Mg6InSn (P4/mmm) by DFT-r2SCAN => unit-cell parameter a 4.457 angstrom, c-axis length 8.964 angstrom
Li4NpO5 (I4/m) by DFT-PBEsol => calculated electronic band gap 0.65 eV
HfNiAuAl (P-3m1), (10-10) surface, 11.0 Å film by DFT-r2SCAN => specific surface energy 2.26 J m-2
GaAl4As3Sb2(100) surface (I-4m2, No. 119), film thickness 8.3 Å by DFT-r2SCAN => specific surface energy 0.69 J m-2
CrPd2Au6(001) surface (C2/m, No. 12), film thickness 12.1 Å by DFT-r2SCAN (remark: not the ground state) => density of states within about 0.2 eV of the Fermi energy 0.461 states/eV per atom, spin polarisation of the electronic states near the Fermi level 32.99 %, largest local magnetic moment (spin contribution) 3.771 Bohr magnetons
Ba2SrIn2P4 (C2/m, No. 12) by DFT-PBEsol => E_form -0.82 eV per atom
Sr4CrFeO6 (C2/m, No. 12) by MACE-MPA-0 (machine-learned potential) (remark: not the ground state; doubtful: the cell and its end members may not have kept one structure) => mixing energy relative to Sr2FeO3 and Sr2CrO3 in the Immm structure -5.180 meV atom⁻¹
SrAg2GeS4(110) surface (Pmn21, No. 31), film thickness 10.6 Å by HSEsol => CBM depth below vacuum 3.13 eV
Mg2Ir2Si(100) surface (P4/mbm, No. 127), film thickness 6.1 Å by DFT-HSE06 (remark: doubtful: it includes the strain energy of another functional's geometry) => specific surface energy 2.00 J m-2
BaPdBiSb (P21/m, No. 11), neutral barium monovacancy, 32-atom cell, μ_i = μ_i(pure element) by DFT-r2SCAN (remark: doubtful: it includes the strain energy of another functional's geometry) => defect formation energy 3.54 eV
VMoPt14 (P4/mmm), neutral Pt vacancy (site 4 of 5), 32-atom cell by DFT-PBEsol => density of states within about 0.4 eV of the Fermi energy 0.998 states/eV per atom, cell spin magnetic moment 0.000 Bohr magnetons, largest local magnetic moment (spin contribution) 0.000 Bohr magnetons
Au4CuGa2(110) surface (Pbam, No. 55), film thickness 10.9 Å by r2SCAN+SOC => density of states within about 0.2 eV of the Fermi energy 0.300 states/eV per atom
zinc metasilicate (Ibam, No. 72), antimony-for-silicon substitution, 1 out of 12 by DFT-PBEsol => substitutional energy 5.68 eV
AgBrCl (Cm) by DFT-r2SCAN (remark: doubtful: it includes the strain energy of another functional's geometry) => E_form -0.47 eV per atom
Ba3Nb2TiO9 (P-3m1, No. 164) by PBEsol+DMFT => largest long-lived d-shell local moment in the paramagnetic state 0.186 Bohr magnetons, instantaneous d-shell moment (maximum over sites) 1.459 Bohr magnetons
CoNi2Ga3 (P4/mmm, No. 123) by DFT-r2SCAN => V/N 11.8 Å³/atom